1. Ga$_{2}$I$_{3}$ (No. 14): r2SCAN+rVV10 energy spacing of the two uppermost valence bands 0.00 eV
2. AlCu$_{3}$Y$_{4}$ (No. 25): r2SCAN meta-GGA bulk modulus divided by modulus of rigidity 3.98, speed of longitudinal sound waves 4.13 km/s, v$_{t}$ 1.79 km/s, mean acoustic wave velocity 2.02 km/s, T$_{D}$ 213 K, minimum lattice thermal conductivity κ$_{min}$ 0.54 W/m·K
3. ZnAu$_{3}$La$_{3}$ (No. 12): r2SCAN meta-GGA first-neighbor distance r(Au–Zn) 2.57 Å, closest Au–Au contact distance 2.93 Å, first-neighbor distance r(La–Au) 3.14 Å, first-neighbor distance r(La–Zn) 3.14 Å
4. MgSc2NbN4 (P2/m): r2SCAN meta-GGA imaginary dielectric function ε$_{2}$ (interband only) at 3 eV 6.8, imaginary dielectric function ε$_{2}$ (interband only) at 5 eV 5.9